formula, case, functional, result
gas-phase protolysis Cu(acac)2 + HN(CH3)2 → Cu(N(CH3)2)(acac) + Hacac, "Hacac: acetylacetone (enol), acac: acetylacetonate", ωB97X-D3(BJ), reacting Cu-O bond length in reactant 1 1.92 Å; Mayer bond order of the reacting Cu-O bond in the first reactant 1.16; atomic charge of Cu in the first reactant from Hirshfeld population analysis 0.65 e; length of the hydrogen–nitrogen bond that reacts in the second reactant 1.01 Å; H–N Mayer bond order in the second reactant (reacting bond) 0.98
CuI(g) + CH3CH(CH3)OH(g) → Cu(CH3CH(CH3)O)(g) + HI(g), -, ωB97X-D3(BJ), distance between the newly bonded Cu and O atoms in the first product 1.80 Å; Cu–O Mayer bond order in the first product (new bond) 0.83; q_Hirshfeld(Cu) in product 1 0.41 e; new H–I bond length in the second product 1.61 Å; H–I Mayer bond order in the second product (new bond) 0.99
gas-phase protolysis Cu(dmap)2 + H2O2 → Cu(dmap)(OOH) + Hdmap, "Hdmap: 1-dimethylamino-2-propanol, dmap: 1-dimethylamino-2-propoxide", ωB97X-D3(BJ), distance between the newly bonded Cu and O atoms in the first product 1.85 Å; Cu–O Mayer bond order in the first product (new bond) 0.99; q_Hirshfeld(Cu) in product 1 0.58 e; new H–O bond length in the second product 0.97 Å; H–O Mayer bond order in the second product (new bond) 0.96